DFT results

1. Sr₃TaP₃O [Pnma], evaluated at temperature T = 600 K: r²SCAN+rVV10 frequency below which heat is carried in 100 nm grains (50%) 48 cm-1, frequency below which heat is carried in 100 nm grains (90%) 92 cm-1
2. cobalt platinum sulfide (Co₅PtS₈) [F-43m], evaluated at temperature T = 300 K: DFT-r2SCAN frequency below which heat is carried in 100 nm grains (50%) 76 cm-1, frequency below which heat is carried in 100 nm grains (90%) 225 cm-1